Fe2Sr2O5 (Pbam, #55) / r²SCAN+U / nearest neighbours (Fe–O) 1.89 Å / nearest neighbours (Sr–O) 2.55 Å
PtNiY2 (Amm2, #38) / DFT (r2SCAN) / nearest neighbours (Ni–Pt) 2.66 Å / nearest neighbours (Y–Ni) 2.92 Å
AuCs5P2 (P6_3/mmc, #194) / r²SCAN+rVV10 / nearest neighbours (Au–P) 2.40 Å / nearest neighbours (Cs–P) 3.45 Å / nearest neighbours (Cs–Au) 3.52 Å
Sn4GaCs3 (Pmmn, #59) / DFT (r2SCAN) / nearest neighbours (Ga–Sn) 2.74 Å / nearest neighbours (Cs–Sn) 3.66 Å
InSc4N2S (P-6m2, #187) / DFT (r2SCAN) / nearest neighbours (Sc–N) 2.25 Å / nearest neighbours (Sc–S) 2.60 Å / nearest neighbours (Sc–In) 3.13 Å
NaZnO (C2/m) / DFT (r2SCAN) / nearest neighbours (Zn–O) 1.93 Å / nearest neighbours (Na–O) 2.26 Å
rock-salt YBi (Fm-3m) / r²SCAN+rVV10 / nearest neighbours (Y–Bi) 3.15 Å
PbBaBr4 (P4/mmm, #123) / r²SCAN+rVV10 / nearest neighbours (Pb–Br) 3.20 Å / nearest neighbours (Ba–Br) 3.29 Å
InY3O (P-1, #2) / r²SCAN+rVV10 / nearest neighbours (Y–O) 2.17 Å / nearest neighbours (In–In) 2.95 Å
9R Na (R-3m) / DFT (r2SCAN) / nearest neighbours (Na–Na) 3.76 Å
RuLa3Sr (Cmmm, #65) / DFT (r2SCAN) / nearest neighbours (La–Ru) 2.72 Å / nearest neighbours (Sr–La) 4.03 Å
LiCuNpO4 (Imma) / r²SCAN+U / nearest neighbours (Np–O) 1.84 Å / nearest neighbours (Cu–O) 1.85 Å / nearest neighbours (Li–O) 2.00 Å
Au6Pd5Cr (Immm, #71) / DFT (r2SCAN) / nearest neighbours (Pd–Au) 2.80 Å / nearest neighbours (Cr–Pd) 2.82 Å
Am6MnSi2S14 (P3, #143) / DFT (r2SCAN) / nearest neighbours (Si–S) 2.08 Å / nearest neighbours (Mn–S) 2.48 Å / nearest neighbours (Am–S) 2.77 Å
Li2US3 (C2/m) / DFT (r2SCAN) / nearest neighbours (Li–S) 2.66 Å / nearest neighbours (U–S) 2.69 Å
PbCs4O4 (P2_1/c, #14) / r²SCAN+rVV10 / nearest neighbours (Pb–O) 2.08 Å / nearest neighbours (Cs–O) 2.79 Å